Nb segregant at the N-terminated Cu(111)/WC-type TaN(0001) coincidence interface, interfacial solute density of one atom per 0.66 nm², 4:3 surface cells in coincidence at 30°, TaN side strained by -0.6% and -0.6%; r2SCAN meta-GGA (remark: not checked against measurements; an idealized interface, with no sites tried inside the TaN; may depend strongly on the coverage; the two sides sheared, so it depends on the coverage; the fracture surfaces are metastable); free-surface segregation energy from a substitutional site in bulk Cu (negative if bound) (solute on the TaN fracture surface) -3.87 eV